InAlP2 (P-4m2) with S on 3.12% of the P sites (6.8×10²⁰ cm⁻³), ordered alloy, periodic array of neutral dopants, at the undoped r2SCAN lattice, no spin-orbit coupling by LAK on r2SCAN geometries (remark: not checked against measurements) => host-core-aligned shift of the valence band maximum (VBM) with doping -0.059 eV, retained spectral weight at the valence band maximum (VBM) 98 %, S-projected weight of the valence-band edge 1.0 %, ΔE_C on doping (host-core aligned) -0.047 eV, fraction of spectral weight preserved at the conduction band edge 93 %, CBM weight on S 2.8 %